Calculated properties

| Crystal | Case | Theory | Remark | Result |
|---|---|---|---|---|
| non-crystalline InGaZnO4 formed by cooling at 3 kelvin per picosecond | In atom (neighbours O at 2.10, 2.11, 2.19, 2.26, 2.32 and 2.51 Å; nearest metal Ga at 3.22 Å; 4.41 Å from the defect) at interstitial H (charge 0; as H on metal; nearest metals Zn at 1.7 Å, Zn at 1.8 Å, Ga at 2.9 Å, Zn at 3.4 Å and Zn at 3.5 Å) | HSE06 on r2SCAN geometries | a learned potential made the glass; this form is never the stable one in HSE06 | local s spin magnetization inside the PAW sphere -0.003 electrons; spin-up minus spin-down p occupancy of the atom's PAW sphere -0.001 electrons; l = 2 spin population in the atom's PAW augmentation sphere 0.003 electrons |
| amorphous 1:3:6 indium-gallium-zinc oxide | Zn atom (neighbours O at 1.89, 2.07 and 2.10 Å; nearest metal Ga at 2.79 Å; 1.72 Å from the defect) at an O vacancy (charge +1; the missing O was bonded to 1 Ga and 2 Zn; nearest metals Zn at 1.7 Å, Ga at 1.7 Å, Zn at 2.3 Å, Zn at 2.6 Å and Ga at 3.3 Å) | r²SCAN | a learned potential made the glass; this form is never the stable one in HSE06 | local s spin magnetization inside the PAW sphere 0.044 electrons; spin-up minus spin-down p occupancy of the atom's PAW sphere 0.043 electrons; l = 2 spin population in the atom's PAW augmentation sphere 0.011 electrons |
| amorphous In-Ga-Zn oxide (In:Ga:Zn = 2:1:3) | Ga atom (neighbours O at 1.78, 1.84 and 1.91 Å; nearest metal In at 3.01 Å; 2.72 Å from the defect) with the most spin in its sphere at an O vacancy (charge +1; the missing O was bonded to 2 In, 1 Ga and 1 Zn; nearest metals In at 2.4 Å, In at 2.4 Å, Zn at 2.5 Å, Ga at 2.7 Å and Ga at 3.2 Å) | LAK on r2SCAN geometries | a learned potential made the glass; it may ionize in a larger cell; this form is never the stable one in HSE06 | local s spin magnetization inside the PAW sphere 0.044 electrons; spin-up minus spin-down p occupancy of the atom's PAW sphere 0.059 electrons; l = 2 spin population in the atom's PAW augmentation sphere 0.017 electrons |
| amorphous 1:3:2 indium-gallium-zinc oxide | Ga atom (neighbours O at 1.80, 1.83 and 1.89 Å; nearest metal Ga at 3.17 Å; 1.89 Å from the defect) with the most spin in its sphere at an O vacancy (charge +1; the missing O was bonded to 2 Ga and 1 Zn; nearest metals Ga at 1.9 Å, Zn at 2.0 Å, Ga at 2.2 Å, Ga at 3.7 Å and Zn at 3.9 Å) | r²SCAN | a learned potential made the glass; this form is never the stable one in HSE06 | local s spin magnetization inside the PAW sphere 0.046 electrons; spin-up minus spin-down p occupancy of the atom's PAW sphere 0.072 electrons; l = 2 spin population in the atom's PAW augmentation sphere 0.009 electrons |
| amorphous In-Ga-Zn oxide (In:Ga:Zn = 3:2:1) | In atom (neighbours O at 2.04, 2.09, 2.20, 2.21 and 2.27 Å; nearest metal Ga at 3.01 Å; 4.7 Å from the defect) at interstitial H (charge 0; as H on metal; nearest metals Zn at 1.7 Å, Ga at 2.5 Å, In at 2.8 Å, Ga at 2.9 Å and In at 2.9 Å) | LAK on r2SCAN geometries | a learned potential made the glass; this form is never the stable one in HSE06 | local s spin magnetization inside the PAW sphere 0.001 electrons; spin-up minus spin-down p occupancy of the atom's PAW sphere 0.002 electrons; l = 2 spin population in the atom's PAW augmentation sphere 0.001 electrons |
| amorphous Ga-Zn mixed oxide with a molar Ga-to-Zn ratio of 5:1 | O atom (neighbours Ga at 1.85 Å (which has 5 O), Ga at 1.87 Å (2 O), Ga at 1.96 Å (6 O); 2.94 Å from the defect) at an O vacancy holding one H (charge 0; as H on metal; the missing O was bonded to 3 Ga; nearest metals Ga at 1.6 Å, Ga at 1.8 Å, Ga at 2.3 Å, Ga at 3.4 Å and Ga at 3.5 Å) | HSE06 on r2SCAN geometries | a learned potential made the glass; this form is never the stable one in HSE06 | local s spin magnetization inside the PAW sphere 0.006 electrons; spin-up minus spin-down p occupancy of the atom's PAW sphere 0.043 electrons |
| amorphous-phase Ga2O3 | Ga atom (neighbours O at 1.84, 1.86, 1.86 and 1.86 Å; nearest metal Ga at 3.08 Å; 4.13 Å from the defect) at an O vacancy holding one H (charge 0; as H on metal; the missing O was bonded to 3 Ga; nearest metals Ga at 1.7 Å, Ga at 1.9 Å, Ga at 2.1 Å, Ga at 2.8 Å and Ga at 3.1 Å) | LAK on r2SCAN geometries | a learned potential made the glass; this form is never the stable one in HSE06 | local s spin magnetization inside the PAW sphere 0.011 electrons; spin-up minus spin-down p occupancy of the atom's PAW sphere 0.008 electrons; l = 2 spin population in the atom's PAW augmentation sphere 0.001 electrons |
| amorphous Ga-Zn mixed oxide with a molar Ga-to-Zn ratio of 2:1 | Zn atom (neighbours O at 1.93, 1.95, 1.99 and 2.01 Å; nearest metal Zn at 2.86 Å; 4.47 Å from the defect) at an O vacancy holding two H (charge +1; as two H on metals; the missing O was bonded to 2 Ga and 1 Zn; nearest metals Zn at 1.8 Å, Ga at 1.9 Å, Ga at 2.2 Å, Ga at 3.0 Å and Ga at 3.3 Å) | HSE06 on r2SCAN geometries | a learned potential made the glass; the structure isn't a minimum in HSE06; this form is never the stable one in HSE06 | local s spin magnetization inside the PAW sphere -0.001 electrons; spin-up minus spin-down p occupancy of the atom's PAW sphere 0.002 electrons; l = 2 spin population in the atom's PAW augmentation sphere 0.005 electrons |
| amorphous 1:4:1 indium-gallium-zinc oxide | In atom (neighbours O at 2.10, 2.14, 2.18, 2.19 and 2.28 Å; nearest metal Ga at 2.97 Å; 5.08 Å from the defect) at an O vacancy (charge +1; the missing O was bonded to 1 In and 2 Ga; nearest metals In at 1.6 Å, Ga at 2.6 Å, Ga at 3.1 Å, Zn at 3.3 Å and Ga at 3.4 Å) | r²SCAN | a learned potential made the glass; this form is never the stable one in HSE06 | local s spin magnetization inside the PAW sphere 0.002 electrons; spin-up minus spin-down p occupancy of the atom's PAW sphere 0.000 electrons; l = 2 spin population in the atom's PAW augmentation sphere 0.000 electrons |
| amorphous Ga-Zn mixed oxide with a molar Ga-to-Zn ratio of 1:1 | Ga atom (neighbours O at 1.83, 1.91 and 2.01 Å; nearest metal Ga at 2.72 Å; 1.63 Å from the defect) with the most spin in its sphere at an O vacancy (charge +1; the missing O was bonded to 2 Ga and 1 Zn; nearest metals Ga at 1.6 Å, Ga at 1.8 Å, Zn at 2.5 Å, Ga at 3.0 Å and Zn at 3.3 Å) | LAK on r2SCAN geometries | a learned potential made the glass; this form is never the stable one in HSE06 | local s spin magnetization inside the PAW sphere 0.111 electrons; spin-up minus spin-down p occupancy of the atom's PAW sphere 0.093 electrons; l = 2 spin population in the atom's PAW augmentation sphere 0.007 electrons |
| amorphous 5:1:6 indium-gallium-zinc oxide | In atom (neighbours O at 2.10, 2.12, 2.13, 2.19 and 2.21 Å; nearest metal Zn at 2.97 Å; 4.06 Å from the defect) at an O vacancy (charge +1; the missing O was bonded to 1 In, 1 Ga and 2 Zn; nearest metals Ga at 1.9 Å, In at 2.0 Å, Zn at 2.0 Å, Zn at 2.8 Å and Zn at 2.9 Å) | HSE06 on r2SCAN geometries | a learned potential made the glass; it may ionize in a larger cell; this form is never the stable one in HSE06 | local s spin magnetization inside the PAW sphere 0.003 electrons; spin-up minus spin-down p occupancy of the atom's PAW sphere 0.001 electrons; l = 2 spin population in the atom's PAW augmentation sphere 0.000 electrons |
| amorphous 2:3:1 indium-gallium-zinc oxide | In atom (neighbours O at 2.10, 2.15, 2.20, 2.21, 2.21 and 2.31 Å; nearest metal Ga at 2.88 Å; 4.53 Å from the defect) at an O vacancy (charge +1; the missing O was bonded to 2 In and 1 Ga; nearest metals Ga at 1.6 Å, In at 2.5 Å, In at 2.6 Å, Zn at 2.9 Å and Ga at 2.9 Å) | r²SCAN | a learned potential made the glass; this form is never the stable one in HSE06 | local s spin magnetization inside the PAW sphere 0.003 electrons; spin-up minus spin-down p occupancy of the atom's PAW sphere 0.001 electrons; l = 2 spin population in the atom's PAW augmentation sphere 0.000 electrons |
| amorphous Ga-Zn mixed oxide with a molar Ga-to-Zn ratio of 1:2 | Ga atom (neighbours O at 1.85, 1.85, 1.85 and 1.87 Å; nearest metal Ga at 2.73 Å; 4.3 Å from the defect) at an O vacancy (charge +1; the missing O was bonded to 1 Ga and 3 Zn; nearest metals Ga at 2.0 Å, Zn at 2.2 Å, Zn at 2.3 Å, Zn at 2.7 Å and Zn at 3.3 Å) | r²SCAN | a learned potential made the glass; this form is never the stable one in HSE06 | local s spin magnetization inside the PAW sphere 0.003 electrons; spin-up minus spin-down p occupancy of the atom's PAW sphere -0.001 electrons; l = 2 spin population in the atom's PAW augmentation sphere 0.002 electrons |
| amorphous 1:1:4 indium-gallium-zinc oxide | Zn atom (neighbours O at 1.92, 1.93, 2.02 and 2.04 Å; nearest metal Ga at 2.88 Å; 2.36 Å from the defect) at interstitial H (charge 0; as H on metal; nearest metals Zn at 1.8 Å, Zn at 2.1 Å, Ga at 2.4 Å, Zn at 2.4 Å and Zn at 2.9 Å) | HSE06 on r2SCAN geometries | a learned potential made the glass; this form is never the stable one in HSE06 | local s spin magnetization inside the PAW sphere -0.003 electrons; spin-up minus spin-down p occupancy of the atom's PAW sphere -0.003 electrons; l = 2 spin population in the atom's PAW augmentation sphere 0.003 electrons |
| amorphous In-Ga-Zn oxide (In:Ga:Zn = 2:1:2) | In atom (neighbours O at 2.06, 2.15, 2.19, 2.19, 2.33 and 2.60 Å; nearest metal Ga at 3.02 Å; 4.52 Å from the defect) at an O vacancy (charge +1; the missing O was bonded to 3 In and 1 Ga; nearest metals Ga at 1.8 Å, In at 2.4 Å, In at 2.4 Å, In at 2.5 Å and Ga at 3.6 Å) | HSE06 on r2SCAN geometries | a learned potential made the glass; this form is never the stable one in HSE06 | local s spin magnetization inside the PAW sphere 0.003 electrons; spin-up minus spin-down p occupancy of the atom's PAW sphere 0.000 electrons; l = 2 spin population in the atom's PAW augmentation sphere 0.000 electrons |
| amorphous Ga-Zn mixed oxide with a molar Ga-to-Zn ratio of 1:5 | O atom (neighbours Ga at 1.84 Å (which has 3 O), Ga at 1.85 Å (4 O), Zn at 1.99 Å (4 O), Zn at 2.47 Å (5 O); 2.96 Å from the defect) at an O vacancy (charge +1; the missing O was bonded to 2 Ga and 1 Zn; nearest metals Ga at 1.6 Å, Ga at 1.9 Å, Zn at 2.2 Å, Zn at 3.0 Å and Zn at 3.4 Å) | HSE06 on r2SCAN geometries | a learned potential made the glass; the structure isn't a minimum in HSE06; this form is never the stable one in HSE06 | local s spin magnetization inside the PAW sphere 0.003 electrons; spin-up minus spin-down p occupancy of the atom's PAW sphere 0.047 electrons |
| amorphous In-Ga mixed oxide with a molar In-to-Ga ratio of 1:5 | Ga atom (neighbours O at 1.78, 1.81 and 1.84 Å; nearest metal Ga at 2.82 Å; 1.47 Å from the defect) at an O vacancy (charge +1; the missing O was bonded to 1 In and 2 Ga; nearest metals Ga at 1.5 Å, Ga at 2.0 Å, In at 2.5 Å, Ga at 3.3 Å and Ga at 3.6 Å) | r²SCAN | a learned potential made the glass; this form is never the stable one in HSE06 | local s spin magnetization inside the PAW sphere 0.029 electrons; spin-up minus spin-down p occupancy of the atom's PAW sphere 0.065 electrons; l = 2 spin population in the atom's PAW augmentation sphere 0.017 electrons |
| amorphous 1:1:2 indium-gallium-zinc oxide | In atom (neighbours O at 2.10, 2.13, 2.15, 2.16 and 2.18 Å; nearest metal Ga at 2.99 Å; 3.16 Å from the defect) at interstitial H (charge 0; as H on metal; nearest metals Zn at 1.7 Å, Zn at 1.7 Å, Ga at 2.7 Å, Zn at 3.1 Å and In at 3.2 Å) | LAK on r2SCAN geometries | a learned potential made the glass; the structure isn't a minimum in HSE06; this form is never the stable one in HSE06 | local s spin magnetization inside the PAW sphere -0.002 electrons; spin-up minus spin-down p occupancy of the atom's PAW sphere -0.003 electrons; l = 2 spin population in the atom's PAW augmentation sphere 0.001 electrons |
| amorphous In-Zn mixed oxide with a molar In-to-Zn ratio of 1:1 | In atom (neighbours O at 2.10, 2.11, 2.13, 2.32 and 2.53 Å; nearest metal Zn at 3.10 Å; 2.11 Å from the defect) at an O vacancy (charge +1; the missing O was bonded to 1 In and 2 Zn; nearest metals Zn at 1.7 Å, Zn at 1.9 Å, In at 2.1 Å, Zn at 3.4 Å and Zn at 3.5 Å) | r²SCAN | a learned potential made the glass; this form is never the stable one in HSE06 | local s spin magnetization inside the PAW sphere 0.010 electrons; spin-up minus spin-down p occupancy of the atom's PAW sphere 0.020 electrons; l = 2 spin population in the atom's PAW augmentation sphere 0.008 electrons |
| amorphous 1:2:1 indium-gallium-zinc oxide | O atom (neighbours Ga at 1.84 Å (which has 3 O), Zn at 1.96 Å (4 O), In at 2.23 Å (6 O); 3.27 Å from the defect) at an O vacancy (charge +1; the missing O was bonded to 2 In and 1 Ga; nearest metals Ga at 1.9 Å, In at 2.2 Å, In at 2.3 Å, Zn at 2.9 Å and In at 3.7 Å) | LAK on r2SCAN geometries | a learned potential made the glass; this form is never the stable one in HSE06 | local s spin magnetization inside the PAW sphere 0.004 electrons; spin-up minus spin-down p occupancy of the atom's PAW sphere 0.043 electrons |
| amorphous In-Zn mixed oxide with a molar In-to-Zn ratio of 1:3 | H atom (neighbours Zn at 1.85 Å (which has 4 O), Zn at 1.98 Å (4 O), In at 2.35 Å (5 O); nearest O at 2.22 and 2.36 Å) with the most spin in its sphere at interstitial H (charge 0; as H on metal; nearest metals Zn at 1.8 Å, Zn at 2.0 Å, In at 2.3 Å, In at 3.0 Å and Zn at 3.1 Å) | LAK on r2SCAN geometries | a learned potential made the glass; the structure isn't a minimum in HSE06; this form is never the stable one in HSE06 | local s spin magnetization inside the PAW sphere 0.218 electrons |